Calculated properties

[DFT-HSE06] diamond cubic Si in Fd3̄m, complex formed by interstitial Fe and a substitutional In impurity, charge +1, spin 2, about Cs symmetry, nucleus: Si with 4 Si at 2.34 to 2.35 Å, 4.83 Å from the atom with the most spin (remark: the isotropic part lacks core polarization): isotropic ²⁹Si hyperfine coupling a = -3.22 MHz, axial ²⁹Si hyperfine coupling b (A∥ = a + 2b) = -0.95 MHz